Calculated properties

1. BiSb3S3Te3 (space group Cm): PET-OMat-S+D3(BJ) (machine-learned potential) VRH shear modulus G 17.51 GPa, Young's modulus E in the Hill approximation 44.83 GPa, ν (Hill average) 0.280
2. InAlN2 (11-20) surface (space group No. 156), 9.9-Å-thick slab: PBE+rVV10L (remark: doubtful: it includes the strain energy of another functional's geometry) surface formation energy 1.51 J/m^2